DFT-r2SCAN predicts that monoclinic Cu<sub>12</sub>Zn<sub>5</sub>Ga<sub>2</sub> in C2/m has an energy of formation of -0.05 eV per atom.
DFT-r2SCAN gives orthorhombic Y<sub>2</sub>Ni<sub>5</sub>Zn<sub>5</sub> in Pmmm an interband ε2 (3 eV) of 8.6 and an interband ε2 (5 eV) of 5.3.
DFT-r2SCAN predicts that monoclinic CeCuOTe in P2<sub>1</sub>/m has an elastic constant (C11) of 139 GPa, an elastic constant (C12) of 41.7 GPa, an elastic constant (C13) of 53.4 GPa, an elastic constant (C22) of 149 GPa, an elastic constant (C23) of 50.9 GPa and an elastic constant (C33) of 85.1 GPa.
r2SCAN+rVV10 gives LiAlTeSe in Cc a volume of 26.1 Å³ per atom.
DFT-r2SCAN gives tetragonal LaIrGeP in P4/nmm a unscreened plasma energy of free electrons of 3.04 eV, a least unscreened plasma energy over polarisations of 2.92 eV, a lowest plasmon of 0.70 eV, a width of clear window above plasmon of 0.00 eV, a sunlight absorbed by an opaque piece of 60 % and a daylight through a 10 nm film of 29 %.
DFT-r2SCAN gives Pd6SiAs2 in P-62m a mean interband ε2 from 800 to 2500 nm of 32.
DFT-HSE06 gives rhombohedral K<sub>2</sub>MnNb<sub>6</sub>Cl<sub>18</sub> in R-3 a calculated band gap of 1.57 eV.
r2SCAN+rVV10 predicts that UAg<sub>2</sub>K<sub>2</sub>Te<sub>4</sub> in C2/m has a volume of 31.5 Å³ per atom.